Q: What does r2SCAN+rVV10 give for cesium silver copper iodide (CsAgCu2I4) in I222, #23?
A: The field gradient Vzz (Cu) is -6.89 ×10²¹ V/m², the field gradient's asymmetry (Cu) is 0.05, the quadrupole coupling size (Cu) is 36.7 MHz, the highest NQR line (Cu) is 18.3 MHz, the field gradient Vzz (I) is -23.5 ×10²¹ V/m² and the field gradient's asymmetry (I) is 0.95.

Task: estimate the DFT (r2SCAN) result for molybdenum iron phosphide (MoFe2P12) in Pbcn, #60.
Answer: field gradient Vzz (Mo) -6.71 ×10²¹ V/m², field gradient's asymmetry (Mo) 0.68, quadrupole coupling size (Mo) 3.57 MHz, highest NQR line (Mo) 0.995 MHz, field gradient Vzz (Fe) 2.87 ×10²¹ V/m² and field gradient's asymmetry (Fe) 0.13

Task: estimate the DFT (r2SCAN) result for manganese gallium boride (Mn2GaB2) in Cmmm, #65.
Answer: field gradient Vzz (Mn) 2.60 ×10²¹ V/m², field gradient's asymmetry (Mn) 0.25, quadrupole coupling size (Mn) 20.7 MHz, highest NQR line (Mn) 6.15 MHz, field gradient Vzz (Ga) -3.26 ×10²¹ V/m² and field gradient's asymmetry (Ga) 0.01

Q: What does DFT (r2SCAN) give for AcCrPoO6 in P-31c, #163?
A: The field gradient Vzz (Cr) is 0.71 ×10²¹ V/m², the field gradient's asymmetry (Cr) is 0.60, the quadrupole coupling size (Cr) is 2.58 MHz, the highest NQR line (Cr) is 1.36 MHz, the field gradient Vzz (Ac) is -24.6 ×10²¹ V/m² and the field gradient's asymmetry (Ac) is 0.05.